DFT results

When SiMe3(NMe2) adsorbed on bare monoclinic ZrO2(-111) (molecular adsorption, coverage 0.75 nm⁻²) is calculated with ωB97M-V//r2SCAN+rVV10 (remark: not checked against measurements), the ΔE_ads (negative means binding) is -1.46 eV. We ran optB88-vdW//rev-vdW-DF2 on the cyclo-CH2CH2CH2CH2CH2 adsorption structure on Rh(111) (remark: the same calculation in rev-vdW-DF2 missed its lab check) and found that its binding energy to the surface (negative if bound) is -0.72 eV and its formation energy (reference species: CH4(g), H2(g)) is 2.76 eV. We ran RPA@PBEsol//r2SCAN+rVV10 on clean monoclinic HfO2(-111) substrate after CH4 adsorption (molecular adsorption, coverage 0.76 nm⁻²) (remark: not checked against measurements) and found that its ΔE_ads (negative means binding) is -0.20 eV. When CH3CHCH2 on Al/Co-terminated CoAl(110) is calculated with optB88-vdW//rev-vdW-DF2 (remark: the same calculation in rev-vdW-DF2 missed its lab check), the binding energy to the surface (negative if bound) is -1.25 eV and the formation energy (reference species: CH4(g), H2(g)) is 1.55 eV. When AlMe2Cl on the 2×1-reconstructed Si(100) surface, H-terminated with one H on each dimer atom (molecular adsorption, coverage 0.85 nm⁻²) is calculated with HSE06-D3//r2SCAN+rVV10 (remark: not checked against measurements; counts from the monomer, though the vapour can be largely dimers), the ΔE_ads (negative means binding) is -0.74 eV. When TMA/Mo(110) (clean surface) (molecular adsorption, coverage 0.89 nm⁻²) is calculated with rev-vdW-DF2 (remark: the same calculation in r2SCAN+rVV10 missed its lab check; counts from the monomer, though the vapour can be largely dimers; at best metastable, as a reacted form is lower in r2SCAN+rVV10), the ΔE_ads (negative means binding) is -1.86 eV. When TiF4 on amorphous SiO2 with 4.1 OH/nm² (molecular adsorption, coverage 0.69 nm⁻²) is calculated with HSE06-D3//r2SCAN+rVV10 (remark: the same calculation in r2SCAN+rVV10 missed its lab check; one small patch, and a learned potential made the glass; the surface is metastable, as it has a lower form), the ΔE_ads (negative means binding) is -0.94 eV. We ran ωB97M-V//r2SCAN+rVV10 on SiMe4 adsorbed on hydroxylated rutile SnO2(110), with 4.7 terminal OH and 4.7 bridging OH per nm² (coverage 0.78 per nm², intact) (remark: not checked against measurements; depends on the slab's thickness) and found that its ΔE_ads (negative means binding) is -0.45 eV. We ran vdW-DF2 on Zr(NEtMe)4 adsorbed on Ru(0001), with a full layer of H in fcc hollows (coverage 0.63 per nm², intact) (remark: not checked against measurements) and found that its ΔE_ads (negative means binding) is -0.91 eV. We ran RPBE-D3//r2SCAN+rVV10 on atomic Cl adsorbed on bare bixbyite In2O3(111) (0.56/nm² coverage) (remark: not checked against measurements) and found that its ΔE_ads (negative means binding) is -1.69 eV and its E_ads (vs. ½ Cl2) is -0.39 eV. We ran RPBE//rev-vdW-DF2 on surface-bound CH3NCH2 on (10-11)-oriented hexagonal MoSi2 with silicon termination (remark: the same calculation in rev-vdW-DF2 missed its lab check) and found that its binding energy to the surface (negative if bound) is -0.94 eV and its formation energy referenced to gas-phase CH4, NH3 and H2 is 2.38 eV. When PH3 on the bare p(2×2)-reconstructed Ge(100) surface with buckled dimers (molecular adsorption, coverage 0.78 nm⁻²) is calculated with RPA@PBEsol//r2SCAN+rVV10 (remark: not checked against measurements), the ΔE_ads (negative means binding) is -0.81 eV. We ran optB88-vdW//rev-vdW-DF2 on H2 on the (111) surface of iridium precovered with 15.5 zinc atoms per nm² (supercell area of 1.03 nm²) (remark: the same calculation in rev-vdW-DF2 missed its lab check on clean surfaces) and found that its binding energy to the surface (negative if bound) is -0.05 eV and its coverage-induced change in adsorption energy from the clean surface (positive if weaker) is 0.01 eV. When NH3 on clean MgO(100) (molecular adsorption, coverage 0.71 nm⁻²) is calculated with RPA+rSE@PBEsol//r2SCAN+rVV10, the ΔE_ads (negative means binding) is -0.64 eV. We ran ωB97M-V//r2SCAN+rVV10 on WCl5 on the hydroxylated (0001) surface of hexagonal La2O3 carrying 10.0 OH groups per nm² (molecular adsorption, coverage 0.83 nm⁻²) (remark: not checked against measurements; one of several forms of this termination; the surface is metastable, as it has a lower form; a bond of the surface opens) and found that its ΔE_ads (negative means binding) is -4.88 eV. When MeOH adsorbed on fluorinated anatase TiO2(101), with 5.2 terminal F and 5.2 bridging F per nm² (molecular adsorption, coverage 0.86 nm⁻²) is calculated with ωB97M-V//r2SCAN+rVV10 (remark: not checked against measurements), the ΔE_ads (negative means binding) is -0.54 eV.